crystal & space group & system & theory & remark & energy relative to the unstrained cell [meV/atom] \\
\hline
intermetallic Ba2IrAu & R3m & +2.4% biaxial strain in the (0001) plane, other dimensions held & DFT (r2SCAN) & doubtful & 11.59 \\